DFT results

formula & space group & case & method & remark & result \\
\hline
B2AsP & P-4m2 & (110) surface, ending in half a plane of B over AsP, from the bulk band edges & DFT-r2SCAN & - & electron affinity χ 3.5 eV \\
CuO$_5$Se$_2$(110) & C2/c & O-terminated, with Se and 2 O beneath & r2SCAN+rVV10 & - & average surface stress (f$_{xx}$ + f$_{yy}$)/2 (positive in tension) 0.2 N/m \\
Ni$_2$TaTe$_3$(20-1) & P2$_1$/m & Te-terminated, with Te, Ni, TaTe and Ni beneath & r2SCAN+rVV10 & - & average surface stress (f$_{xx}$ + f$_{yy}$)/2 (positive in tension) 0.3 N/m \\
As$_2$Co$_2$La(001) & I4/mmm & terminated by half a plane of La, with As beneath & DFT-r2SCAN & - & work function 2.1 eV \\
anatase (O$_2$Ti) & - & aluminum–magnesium complex (Al$_{Ti}$–Mg$_{Ti}$) & DFT-HSE06 & - & total magnetization for charge state q = -3 0 Bohr magnetons \\
α-O$_8$P$_2$Zn$_3$(001) & C2/c & ZnO-terminated, with O beneath & DFT-r2SCAN & - & outward displacement of the outermost Zn atoms relative to the slab centre -0.81 angstrom; outward displacement of the outermost O atoms relative to the slab centre -0.32 angstrom \\
monoclinic HfO$_2$ & - & neutral missing oxygen atom (on the site with bonds of Hf 2.14, Hf 2.16, Hf 2.24, Hf 2.25 Å), net charge 0 & DFT-HSE06 & this method missed its lab check & formation energy with respect to 1/2 O$_2$ in the gas phase 6.48 eV \\
S$_3$Sb$_4$Se$_3$(001) & P2$_1$/m & Se-terminated, with Sb and Se beneath, from the bulk band edges & DFT-HSE06 & - & IP 5.6 eV \\
CsAsSe2 & Pbca & interstitial As, in the growth that favours it most & r2SCAN+rVV10 with HSE06 band edges & further charges may be stable; From another starting structure this defect rearranged the whole cell, so a lower form exists, its energies are upper limits, and its levels may be wrong & formation energy in the +3 charge state with the Fermi level at the valence band maximum 1.65 eV; formation energy in the +2 charge state with the Fermi level at the valence band maximum 1.32 eV; formation energy in the +1 charge state with the Fermi level at the valence band maximum 0.82 eV; formation energy in the -1 charge state with the Fermi level at the valence band maximum 2.43 eV \\
L12 Ir$_3$Ta(110) & - & TaIr-terminated, with 2 Ir beneath & DFT-r2SCAN & - & work function 4.0 eV \\
Ge$_5$Si$_{11}$(001) & Cm & terminated by half a plane of Ge, with Ge and Ge beneath, from the bulk band edges & DFT-r2SCAN & - & electron affinity χ 3.9 eV \\
LiH & Fm-3m & Mg on Li's site & DFT-HSE06 & further charges may be stable & transition level ε(+1/0) measured from the VBM 3.95 eV; transition level ε(+1/0) measured down from the CBM 0.02 eV \\
WSF4 & Pca21 & - & r2SCAN+rVV10 & - & energy above the convex hull 46 meV atom⁻¹; cohesive energy 4.87 eV atom⁻¹; D$_{calc}$ 4.68 g/cm3; ΔE$_f$ with SOC -2.356 eV atom⁻¹ \\
BaO$_{12}$Sr$_2$Y$_6$(10-10) & P-6 & O-terminated, with O and Sr beneath, from the bulk band edges & DFT-r2SCAN & - & IP 5.5 eV \\
HfO$_4$Zr & Pc & aluminum–strontium complex (Al$_{Hf}$–Sr$_{Hf}$), an ordered alloy & DFT-HSE06 & the host may rearrange around Al_Hf–Sr_Hf(-1) & transition level ε(-1/-3) measured from the VBM 1.87 eV; transition level ε(-1/-3) measured down from the CBM 3.72 eV \\
BaCuScS3 & Cmcm & Eu on Cu's site, in the growth that favours it most & r2SCAN with HSE06 band edges & further charges may be stable & formation energy ΔE$_f$ with the Fermi level at the center of the bandgap 3.08 eV \\